An O atom (bonded to 3 In; to 4 In without the defect; 1.50 Å from the defect) at an O vacancy (charge +2; the missing O was bonded to 3 In; nearest metals In at 2.1 Å, In at 2.1 Å, In at 2.3 Å, In at 3.5 Å and In at 3.6 Å) in non-crystalline In<sub>2</sub>O<sub>3</sub> was studied in LAK on r2SCAN geometries (remark: such values missed their lab check; a learned potential made the glass; includes a lasting rearrangement of the glass), where its electric quadrupole coupling constant C_Q of the O-17 nucleus equals 4.34 MHz.
An O atom (bonded to 2 In and 2 Zn at 1.94 to 2.34 Å) in amorphous In-Zn oxide (In:Zn = 1:1) (defect-free, quenched sample 3) was studied in r2SCAN with semicore states (remark: such values missed their lab check; a learned potential made the glass), where its electric quadrupole coupling constant C_Q of the O-17 nucleus equals -1.77 MHz.
An O atom (bonded to 1 In and 3 Zn at 1.99 to 2.20 Å) (the higher in coupling of 2 such) in amorphous In-Zn oxide (In:Zn = 1:2) (defect-free, quenched sample 1) was studied in LAK on r2SCAN geometries (remark: such values missed their lab check; a learned potential made the glass; the sign means little, as η is near 1), where its electric quadrupole coupling constant C_Q of the O-17 nucleus equals -2.47 MHz.
An O atom (bonded to 2 In and 1 Ga at 1.87 to 2.15 Å) in amorphous InGaZnO4 of low density (4.75 g/cm³) (defect-free, quenched sample 8) was studied in r2SCAN with semicore states (remark: such values missed their lab check; a learned potential made the glass), where its electric quadrupole coupling constant C_Q of the O-17 nucleus equals 4.84 MHz.
Within LAK on r2SCAN geometries, an O atom (bonded to 2 Ga and 1 Zn; 2.77 Å from the defect) at an O vacancy holding two H (charge 0; as two H on metals; the missing O was bonded to 1 In and 2 Ga; nearest metals Ga at 2.1 Å, Ga at 2.4 Å, In at 2.5 Å, Ga at 2.9 Å and Ga at 3.3 Å) in amorphous In-Ga-Zn-O (In:Ga:Zn = 1:4:1) (remark: such values missed their lab check; a learned potential made the glass; the sign means little, as η is near 1) is found to have an electric quadrupole coupling constant C_Q of the O-17 nucleus of 4.70 MHz.
An O atom (bonded to 1 In, 1 Ga and 1 Zn at 1.81 to 2.09 Å) in amorphous In-Ga-Zn-O (In:Ga:Zn = 4:2:3) (no defects, quench #3) was studied in r2SCAN with semicore states (remark: such values missed their lab check; a learned potential made the glass; the sign means little, as η is near 1), where its electric quadrupole coupling constant C_Q of the O-17 nucleus equals 5.00 MHz.
Within r²SCAN, an O atom (bonded to 1 In, 1 Ga and 1 Zn; 3.06 Å from the defect) at an O vacancy holding two H (charge 0; as two H on metals; the missing O was bonded to 1 In, 2 Ga and 1 Zn; nearest metals Ga at 1.8 Å, Ga at 2.1 Å, In at 2.1 Å, Zn at 2.6 Å and Zn at 3.6 Å) in amorphous In-Ga-Zn oxide (In:Ga:Zn = 1:2:1) (remark: such values missed their lab check; a learned potential made the glass) is found to have an electric quadrupole coupling constant C_Q of the O-17 nucleus of 5.06 MHz and a quadrupolar asymmetry of 0.71.
An O atom (of a hydroxyl; neighbours Zn at 2.03 Å (which has 4 O), Zn at 2.17 Å (3 O), In at 2.22 Å (6 O); H at 0.971 Å; 0.97 Å from the defect) at interstitial H (charge -1; as a hydroxyl; nearest metals Zn at 2.3 Å, Zn at 2.4 Å, In at 2.5 Å, Zn at 2.8 Å and Zn at 3.1 Å) in amorphous In-Ga-Zn oxide (In:Ga:Zn = 1:1:2) was studied in r²SCAN (remark: such values missed their lab check; a learned potential made the glass; metals trap two of the electrons, and in HSE06 such forms are almost never as stable as charge +1), where its electric quadrupole coupling constant C_Q of the O-17 nucleus equals -5.83 MHz and its quadrupolar asymmetry equals 0.43.
Within LAK on r2SCAN geometries, an O atom (bonded to 1 In and 2 Ga at 1.84 to 2.17 Å) (the lower in coupling of 2 such) in amorphous indium gallium oxide with an atomic In:Ga ratio of 1:2 (no defects, quench #1) (remark: such values missed their lab check; a learned potential made the glass) is found to have an electric quadrupole coupling constant C_Q of the O-17 nucleus of -5.45 MHz.
Within r²SCAN, an O atom (bonded to 2 In, 1 Ga and 1 Zn; 3.59 Å from the defect) at interstitial H (charge +1; as a hydroxyl; nearest metals Ga at 2.4 Å, In at 2.6 Å, In at 2.6 Å, In at 2.9 Å and Ga at 3.2 Å) in amorphous In-Ga-Zn-O (In:Ga:Zn = 4:1:1) (remark: such values missed their lab check; a learned potential made the glass) is found to have an electric quadrupole coupling constant C_Q of the O-17 nucleus of 1.87 MHz and a quadrupolar asymmetry of 0.06.
Within r²SCAN, an O atom (bonded to 1 In and 3 Zn; 3.13 Å from the defect) at an O vacancy holding two H (charge +2; as one H on metal and a hydroxyl; the missing O was bonded to 1 In, 1 Ga and 1 Zn; nearest metals Zn at 1.7 Å, Ga at 2.0 Å, In at 2.8 Å, Zn at 3.3 Å and Zn at 3.3 Å) in amorphous In-Ga-Zn-O (In:Ga:Zn = 5:1:6) (remark: such values missed their lab check; a learned potential made the glass) is found to have an electric quadrupole coupling constant C_Q of the O-17 nucleus of 1.94 MHz and a quadrupolar asymmetry of 0.89.
An O atom (bonded to 3 Ga at 1.86 to 1.97 Å) in amorphous In-Ga-Zn-O (In:Ga:Zn = 2:1:1) (no defects, quench #2) was studied in LAK on r2SCAN geometries (remark: such values missed their lab check; a learned potential made the glass), where its electric quadrupole coupling constant C_Q of the O-17 nucleus equals 4.62 MHz.